DFT results

Task: estimate the DFT-PBEsol result for Zr2Co2NiPd [C2/m].
Answer: formation energy -0.4 eV/atom

Q: What does PET-OMat-S (machine-learned potential) give for TaIrRhZn [I-4m2]?
A: The formation energy is -0.6 eV/atom.

Q: What does optB88-vdW give for Ca4Ir2PdPtZn2 [Cm]?
A: The calculated band gap is 0.0 eV.

Task: estimate the SCAN result for GaRb₄I₅ [I4].
Answer: mean electron effective mass 0.65 m_e